Simulation summary

Mg4AuBi2Sb3 (space group Pm), +2.4% uniaxial strain along [100] by PBE => a-axis length 7.616 Å, b 4.745 Å, c lattice constant 8.683 Å, mass per unit volume 5.718 g/cm³, mean distance to the closest neighbouring atom 2.832 Å, shortest center-to-vertex distance in the Au coordination polyhedron 2.663 Å
hexagonal Si1 Sn1 (space group P6_3mc, hexagonal) by LAK => atomic volume 28.4 Å3/atom
trigonal C1 N2 O2 Pr2 (space group P-3m1, trigonal), -0.75% strain applied along the [11-20] axis by PBEsol => net magnetization 0.57 μ_B/atom
Cl2 Pb1, nanosheet, ε_biax = +4.5% in plane by PBE (remark: without LO-TO splitting) => highest optical phonon frequency at Γ 155 1/cm